N on Si's site with added H near the interface of nitrided SiO2 on 4H-SiC(11-20) (d = 2.3 Å into 4H-SiC from interface 1) was studied in r2SCAN (remark: one site in one model; shallow levels aren't counted; the passivant doesn't stay bonded at the defect; includes a wider rearrangement of the stack; its depth differs with its charge), where its favored charge state with the Fermi energy at the 4H-SiC VBM equals 2 e and its q(E_F = E_C), 4H-SiC equals 0.00 e.